DFT results

Compound & Symmetry & Method & Energy of formation [eV/atom] \\
\hline
VRe$_2$Mn & Fm-3m & r2SCAN meta-GGA & -0.14 \\
Li$_5$OI$_3$ & P4/mmm & DFT (PBE) & -1.40 \\